DFT results

When W5Cr3N8 (P3m1) is calculated with r2SCAN+rVV10, the mean density of states in a window of roughly ±0.4 eV centred on E_F is 0.397 states/eV per atom, the spin polarization ratio near the Fermi energy is 18.57 % and the maximum spin magnetic moment on a single atom is 1.814 Bohr magnetons.
When a neutral missing Ga atom (V_Ga) (site 1 of 2) in Ga2NAs (Pmc2_1, orthorhombic) (32-atom host supercell) is calculated with PBEsol, the mean density of states in a window of roughly ±0.4 eV centred on E_F is 0.144 states/eV per atom.
When LaGaBi2 (P6/mmm) is calculated with r²SCAN, the mean density of states in a window of roughly ±0.4 eV centred on E_F is 0.282 states/eV per atom.
When ordered Ta0.75Nb0.25W2 (Cm, monoclinic) is calculated with r²SCAN, the mean density of states in a window of roughly ±0.4 eV centred on E_F is 0.457 states/eV per atom, the isotropic shear modulus μ (Hill approximation) is 126.2 GPa, the Young's modulus E in the Hill approximation is 328.6 GPa, the enthalpy of mixing ΔH_mix from the Cmcm end members TaW2 and NbW2 is 0.287 meV atom⁻¹, the ν_VRH is 0.301 and the polycrystalline longitudinal sound velocity is 5.013 km s⁻¹.
When a Mn substitutional on Ti (Mn_Ti) (4-fold site) in Ti3Si2 (P4/mbm, tetragonal) (site fraction 1/18) is calculated with HSE06, the mean density of states in a window of roughly ±0.4 eV centred on E_F is 0.500 states/eV per atom, the spin polarization ratio near the Fermi energy is 2.93 %, the net μ_spin per cell is 2.321 Bohr magnetons and the maximum spin magnetic moment on a single atom is 4.106 Bohr magnetons.
We ran SOGGA on a neutral Cu-on-Pt antisite in PtAu2Cu3 (C2/m) (36-atom cell) and found that its mean density of states in a window of roughly ±0.4 eV centred on E_F is 0.302 states/eV per atom.
When a neutral missing vanadium atom (Va_V) in Ni4PdV (F-43m, cubic) (24-atom host supercell) is calculated with PBEsol, the mean density of states in a window of roughly ±0.4 eV centred on E_F is 1.334 states/eV per atom.
We ran r2SCAN+SOC on a neutral La vacancy (next to 7 Ga and 4 La) in La3Ga3Al (P-1) (28-atom cell) and found that its mean density of states in a window of roughly ±0.4 eV centred on E_F is 0.662 states/eV per atom.
We ran HSE06 on Ti3TaC (C2/m) and found that its mean density of states in a window of roughly ±0.4 eV centred on E_F is 0.649 states/eV per atom.
When a neutral O vacancy in PrBi2O4I (P4/mmm) (32-atom cell) is calculated with PBEsol, the mean density of states in a window of roughly ±0.4 eV centred on E_F is 0.790 states/eV per atom, the spin polarization ratio near the Fermi energy is 89.79 %, the net μ_spin per cell is 7.646 Bohr magnetons and the maximum spin magnetic moment on a single atom is 1.778 Bohr magnetons.
When In substituting for Ge in Ti2TaGe (P4/mmm) (1 in 8) is calculated with PBEsol, the mean density of states in a window of roughly ±0.4 eV centred on E_F is 0.850 states/eV per atom.
When a Mn substitutional on Co (Mn_Co) (next to 2 Co, 4 Cr and 6 Hf) in CoCrHf (Amm2, orthorhombic) (site fraction 1/12) is calculated with vdW-DF-C09, the mean density of states in a window of roughly ±0.4 eV centred on E_F is 1.105 states/eV per atom.
We ran PBEsol on a Hf substitutional on Ti (Hf_Ti) (next to 12 Co, 2 Ta and 2 Ti) in Co8MoTaTi2 (Pmm2, orthorhombic) (site fraction 1/4) and found that its mean density of states in a window of roughly ±0.4 eV centred on E_F is 1.464 states/eV per atom, its spin polarization ratio near the Fermi energy is -10.13 %, its net μ_spin per cell is 5.654 Bohr magnetons and its maximum spin magnetic moment on a single atom is 0.404 Bohr magnetons.
When TiHfPd6 (P4/mmm) is calculated with vdW-DF2, the mean density of states in a window of roughly ±0.4 eV centred on E_F is 0.796 states/eV per atom.
We ran PBEsol on Zr2RuGa3 (P63/mmc) and found that its mean density of states in a window of roughly ±0.4 eV centred on E_F is 0.725 states/eV per atom.
We ran PBEsol on NaCrF6 (Fm-3m) (remark: doubtful: the average over energy may be far from the value at the Fermi level itself, and can even change the other way) and found that its mean density of states in a window of roughly ±0.4 eV centred on E_F is 0.520 states/eV per atom.